{"compound": "BaP2O6", "space_group": "P1, #1", "method": "r2SCAN", "theoretical density [g/cm³]": 3.60, "cohesive energy per atom [eV atom⁻¹]": 5.60, "measured": "BaP2O6 (amorphous): density = 3.66 g/cm³ (melt-quenched glass)"}
{"compound": "BaCu2Sb2", "space_group": "P4/nmm, #129", "method": "r2SCAN", "theoretical density [g/cm³]": 7.14, "energy relative to competing phases [meV atom⁻¹]": -9, "cohesive energy per atom [eV atom⁻¹]": 3.53, "density of states at the Fermi level [per eV per atom]": 0.32}
{"compound": "Ti2B2O", "space_group": "R-3m, #166", "method": "r2SCAN", "theoretical density [g/cm³]": 4.90, "energy relative to competing phases [meV atom⁻¹]": 71, "cohesive energy per atom [eV atom⁻¹]": 6.64, "density of states at the Fermi level [per eV per atom]": 0.23}
{"compound": "PbPdTe", "space_group": "P213, #198", "method": "r2SCAN", "theoretical density [g/cm³]": 9.74, "energy relative to competing phases [meV atom⁻¹]": 46, "cohesive energy per atom [eV atom⁻¹]": 3.45, "density of states at the Fermi level [per eV per atom]": 0.31}
{"compound": "RbZn(CO3)F", "space_group": "P-6, #174", "method": "r2SCAN", "theoretical density [g/cm³]": 3.95, "energy relative to competing phases [meV atom⁻¹]": -25, "cohesive energy per atom [eV atom⁻¹]": 4.73}
{"compound": "TlScSe2", "space_group": "R-3m, #166", "method": "r2SCAN+rVV10", "theoretical density [g/cm³]": 6.59, "energy relative to competing phases [meV atom⁻¹]": -45, "cohesive energy per atom [eV atom⁻¹]": 4.45}
{"compound": "CaMg3SiN4", "space_group": "I41/a, #88", "method": "r2SCAN", "theoretical density [g/cm³]": 3.02, "energy relative to competing phases [meV atom⁻¹]": -31, "cohesive energy per atom [eV atom⁻¹]": 4.65}
{"compound": "BaSiH2", "space_group": "Pnma, #62", "method": "r2SCAN", "theoretical density [g/cm³]": 3.74, "energy relative to competing phases [meV atom⁻¹]": 58, "cohesive energy per atom [eV atom⁻¹]": 3.26}